Calculated properties

With DD-RSH-CAM, we obtain for the Pb_Hf defect in HfZrO4 [P21] (alloy with ordered site occupancies) a dNN(Pb–O) at q = 0 of 2.06 angstrom, a Pb off-site displacement, q = 0 of 0.05 angstrom, a dNN(Pb–O) at q = -2 of 2.25 angstrom and a Pb off-site displacement, q = -2 of 0.13 angstrom.